Computed values

According to r²SCAN, a Ga atom (bonded to 5 O; 2.73 Å from the defect) at interstitial H (charge -1; as a hydroxyl; nearest metals Ga at 2.4 Å, Ga at 2.6 Å, Ga at 2.7 Å, Zn at 3.0 Å and Ga at 3.2 Å) in amorphous oxide of Ga and Zn in the atomic ratio 5:1 (remark: not checked against measurements; a learned potential made the glass; metals trap two of the electrons; without the cell's charged background, about 0.2 eV higher per unit of positive charge; with the core hole its sign may differ) has an initial-state Ga 1s binding energy relative to the average for gallium in the defect-free film of -0.78 eV and a change in the atom's initial-state Ga 1s binding energy on introducing the defect of 0.05 eV.
According to r²SCAN, a Ga atom (bonded to 5 O; 3.61 Å from the defect) at an O vacancy holding two H (charge 0; as two H on metals; the missing O was bonded to 2 Ga and 1 Zn; nearest metals Ga at 1.8 Å, Ga at 1.9 Å, Zn at 2.5 Å, Ga at 2.6 Å and Zn at 3.2 Å) in amorphous In-Ga-Zn oxide (In:Ga:Zn = 1:3:6) (remark: not checked against measurements; a learned potential made the glass; with the core hole its sign may differ) has an initial-state Ga 1s binding energy relative to the average for gallium in the defect-free film of -0.06 eV and a change in the atom's initial-state Ga 1s binding energy on introducing the defect of 0.02 eV.
At the r²SCAN level, a Ga atom (bonded to 4 O and 1 H; to 4 O without the defect; 2.04 Å from the defect) at an O vacancy with one H 2.8 Å away (charge -1; as H on metal; the missing O was bonded to 3 In; the metals nearest to the vacant site are In at 1.6 Å, In at 1.8 Å, In at 2.3 Å, In at 3.2 Å and Ga at 3.6 Å) in amorphous In-Ga-Zn oxide (In:Ga:Zn = 3:1:1) (remark: not checked against measurements; a learned potential made the glass; it may ionize in a larger cell; metals trap two of the electrons, and in HSE06 such forms are almost never as stable as charge +1; without the cell's charged background, about 0.2 eV higher per unit of positive charge; with the core hole its sign may differ) shows an initial-state Ga 1s binding energy relative to the average for gallium in the defect-free film of -0.03 eV and a change in the atom's initial-state Ga 1s binding energy on introducing the defect of -0.15 eV.
At the r²SCAN level, a Ga atom (bonded to 5 O; 3.24 Å from the defect) at an O vacancy (charge 0; the missing O was bonded to 1 Ga and 3 Zn; nearest metals Zn at 1.6 Å, Zn at 1.6 Å, Zn at 1.9 Å, Ga at 2.2 Å and Ga at 3.2 Å) in amorphous oxide of Ga and Zn in the atomic ratio 1:1 (remark: not checked against measurements; a learned potential made the glass; with the core hole its sign may differ) shows an initial-state Ga 1s binding energy relative to the average for gallium in the defect-free film of -0.14 eV and a change in the atom's initial-state Ga 1s binding energy on introducing the defect of -0.05 eV.